* ZnAsP in I212121: DFT-PBEsol min. optical phonon freq. at Γ (imag. as negative) 79.66 cm^-1
* CsIn2ClBr2 in I4/mmm, No. 139: DFT-HSE06 min. optical phonon freq. at Γ (imag. as negative) -35.61 cm^-1
* Ga3Al2Bi3Sb2 in C2, No. 5, (001) biaxial strain, ε_∥ = +2.4%, ε_⊥ = 0: DFT-r2SCAN min. optical phonon freq. at Γ (imag. as negative) 55.33 cm^-1
* HfAuLi2 in F-43m, No. 216: vdW-DF3-opt2 min. optical phonon freq. at Γ (imag. as negative) 121.8 cm^-1
* Hf2RuAl3 in R-3m, No. 166: DFT-PBEsol min. optical phonon freq. at Γ (imag. as negative) 100.7 cm^-1, basal-plane resistivity due to electron-phonon scattering at 300 K 59.97 μΩ-cm, c-axis electron-phonon resistivity at 300 K 33.88 μΩ-cm, electron-phonon coupling constant λ 0.583, electron mean free path λ (300 K) 3.084 nm
* WNi6Zn in P4/mmm, +2% biaxial strain in the (001) plane: DFT-r2SCAN min. optical phonon freq. at Γ (imag. as negative) 136.5 cm^-1
* BeZnS2 in P-4m2, No. 115, under 1.5 GPa: DFT-PBEsol min. optical phonon freq. at Γ (imag. as negative) 143.4 cm^-1, orientation-averaged phonon thermal conductivity at 300 K 32.38 W m⁻¹ K⁻¹, lattice thermal conductivity perpendicular to the c axis at 300 K 36.29 W m⁻¹ K⁻¹, lattice thermal conductivity in the c direction at 300 K 24.57 W m⁻¹ K⁻¹, average lattice thermal conductivity of the isotopically pure crystal at 300 K 36.07 W m⁻¹ K⁻¹
* BaMnGa2Ge in P4/mmm, No. 123, (100) biaxial strain, ε_∥ = +2.4%, ε_⊥ = 0: DFT-r2SCAN min. optical phonon freq. at Γ (imag. as negative) 95.45 cm^-1
* BaSr2Bi2 in P-3m1, No. 164: DFT-PBEsol min. optical phonon freq. at Γ (imag. as negative) 55.31 cm^-1, orientation-averaged phonon thermal conductivity at 300 K 1.224 W m⁻¹ K⁻¹, lattice thermal conductivity perpendicular to the c axis at 300 K 1.277 W m⁻¹ K⁻¹, lattice thermal conductivity in the c direction at 300 K 1.117 W m⁻¹ K⁻¹, average lattice thermal conductivity of the isotopically pure crystal at 300 K 1.224 W m⁻¹ K⁻¹
* BaLu2Se4 in Fd-3m: DFT-PBEsol min. optical phonon freq. at Γ (imag. as negative) 39.96 cm^-1, ⟨ε_∞⟩ 6.028, n_avg (long-wavelength limit, mean over directions) 2.455, birefringence (n_e − n_o) 0.000
* SrCaO2 in I4_1/amd, No. 141, uniaxial [110] strain of +1.5%: DFT-r2SCAN min. optical phonon freq. at Γ (imag. as negative) 139.1 cm^-1, ⟨ε_∞⟩ 3.522, n_avg (long-wavelength limit, mean over directions) 1.877
* LaTiAs in P4/nmm, No. 129: PET-MAD-S 1.6 (machine-learned potential) min. optical phonon freq. at Γ (imag. as negative) 82.31 cm^-1